With LAK ΔSCF on r2SCAN geometries, we obtain for an O atom (neighbours Ga at 1.89 Å (which has 4 O), Ga at 1.89 Å (4 O), In at 2.27 Å (5 O), In at 2.47 Å (6 O)) in amorphous In-Ga mixed oxide with a molar In-to-Ga ratio of 2:1 (no defects, quench #1) (remark: not checked against measurements; a learned potential made the glass) a core-electron binding energy shift ΔCEBE of O 1s from the O mean in the defect-free film of 1.06 eV.